{"formula": "Ge(100)-(2×1) + 1 H per dimer atom + 6.3 O/nm²", "case": "reaction 1/2 O2(g) → O(surface), lateral cell area of 1.28 nm²", "xc": "rev-vdW-DF2//r²SCAN+rVV10", "remark": "r2SCAN+rVV10 missed its lab check on metals; a rebuilt layer, which a real surface needn't reach", "ΔE_r averaged over coverage from 0 to this value [eV]": -2.62, "ΔE_r averaged over the coverage interval starting at 3.1 nm⁻² and ending at this coverage [eV]": -2.62}